DFT results

According to DD-RSH-CAM, substitutional sulfur (STe) in trigonal tellurium (No. 152) has a distance from the S atom to its nearest neighbour, Te (charge 0) of 2.45 Å and a displacement of the S atom from the lattice site (charge 0) of 0.42 Å.